Simulation summary

r2SCAN predicts that Al2PtBa2(11-20) in R-3m (8.6 Å film) (remark: doubtful: it includes the strain energy of another functional's geometry) has a surface energy of 0.7 J/m².

HSE06 gives the (11-20) surface of HgZn2S3 in P3m1 (7.8 Å film) a VBM depth below vacuum of 6.5 eV.

HSE06+D3 predicts that TiZr3S8 in R-3m has a calculated band gap of 1.3 eV.

HSE06 gives Al3Co2Ti3 in P-62m (remark: doubtful: it includes the strain energy of another functional's geometry) a heat of formation of -0.4 eV/atom.

r²SCAN+D4 predicts that Cu substituting for Mg (4-fold site) in Mg2SiO4 in Cmc21 (1 in 20) has a net spin magnetisation per cell of 1 μ_B and a largest atomic spin magnetic moment of 0.662 μ_B.

PBEsol gives RhAsP(001) in P21 (13.7 Å film) a surface energy of 1.3 J/m².

HSE06 predicts that a Sb-on-Te substitution (next to 1 Ba, 2 Ca and 3 Sr) in CaSr2BaTe4 in P2/m (1 in 16) has a calculated largest Eg near the Fermi energy of 1.216 eV, a calculated ε(lowest unoccupied) − ε(highest occupied) of 0.692 eV, a net spin magnetisation per cell of 1 μ_B and a largest atomic spin magnetic moment of 0.541 μ_B.

PBEsol gives inverse Heusler CoMn2Ge(110) (8.0 Å film) (remark: doubtful) a density of states N(E) averaged over approximately EF ± 0.2 eV of 0.842 states/eV per atom and a largest atomic spin magnetic moment of 3.126 μ_B.

vdW-DF predicts that ZnRhFeTa(110) in F-43m (8.5 Å film) has a WF of 4.5 eV.

r2SCAN gives a neutral vacant Sn site in SnZr2SiTe2 in P-4m2 (24-atom cell, from the pure elements) a defect formation enthalpy ΔHf of 1.9 eV.

PBEsol predicts that B2Al8P2SbAs7 in Pm has a formation energy referenced to the R3m phases of BAl4PSb4 and BAl4PAs4 of 26.41 meV/atom.

r2SCAN gives a neutral Si-on-Sb antisite in Sc5Si2Sb in Fmmm (32-atom cell) a mean radial displacement of the defect's first coordination shell (positive outward) of -0.078 Å and a maximum atomic displacement in the host lattice of 0.088 Å.